PET-OMat-S (machine-learned potential) run on Sc2MnGe2 (scandium manganese germanide) in P4/mbm, #127 (remark: not the ground state) finished: incompressibility = 84 GPa
PBEsol run on Ag-Cu-In compound AgCu4In in F-43m, #216, neutral Cu antisite on the Ag site, supercell of 24 atoms finished: N(E) within ~0.4 eV of EF = 0.352 states/eV per atom
HSE06 run on MgZn2O3 (magnesium zinc oxide) in Amm2, #38, Zn-site Fe (site 3 of 4), 1 of 8 replaced (remark: doubtful: it includes the strain energy of another functional's geometry) finished: energy of substitution = 0.1 eV
r2SCAN+D3(BJ)-ATM run on Mo3Se4 (molybdenum selenide) in R-3, #148, Se-site C (3-fold site), 1 of 16 replaced finished: energy of substitution = 3.0 eV
PBE0-1/3 run on GaAl7Sb8 in P3m1 finished: theoretical largest energy gap near the Fermi level = 2.428 eV, theoretical highest occupied to lowest unoccupied eigenvalue gap = 2.428 eV
PET-OMat-S (machine-learned potential) run on LaIr2GaGe in P4/nmm finished: formation enthalpy = -0.8 eV per atom
HSE06 run on Sr-Zn-Ga compound Sr2ZnGa2 in C2/m, #12, (010) surface plane, 4.7-Å-thick slab finished: work function Φ = 2.6 eV
MEAM (force field) run on Mn8Co in I4/mmm (remark: not the ground state) finished: incompressibility = 143 GPa
r²SCAN run on Mg-V-Rh compound Mg3VRh4 in R-3m, #166, (10-10) surface plane, 5.0-Å-thick slab finished: surface energy per unit area = 2.0 J/m2
r2SCAN+rVV10 run on In2GaBSb4 in Pm finished: N(E) within ~0.4 eV of EF = 0.114 states/eV per atom
LDA run on In2BiSb3Te9 in P1, #1, neutral Te vacancy (site 7 of 9), supercell of 30 atoms finished: N(E) within ~0.4 eV of EF = 0.333 states/eV per atom
r²SCAN run on ScSiSe3 in R-3, sheet, 4 layers finished: electron affinity (EA) = 4.9 eV
EAM (force field) run on Pt-Pd-Cu compound PtPdCu2 in Fm-3m, #225 finished: mean atomic volume = 13 Å3/atom
HSE06+D3 run on Ga4Te2SeS in Pm finished: density = 4.896 g/cm³, average distance from each atom to its closest neighbor = 2.462 Å, a-axis length = 6.693 Å, b-axis length = 3.900 Å, average distance between S and its 3 nearest neighbours = 2.382 Å, average distance between Se and its 3 nearest neighbours = 2.470 Å
r²SCAN run on HfZr3TiN5 (hafnium zirconium titanium nitride) in I4mm, #107 finished: a-axis length = 3.195 Å, c-axis lattice parameter = 22.59 Å
PBEsol run on trigonal GST147, Sb-site Sc (site 1 of 2), 1 of 12 replaced (remark: doubtful: it includes the strain energy of another functional's geometry) finished: energy of substitution = -2.5 eV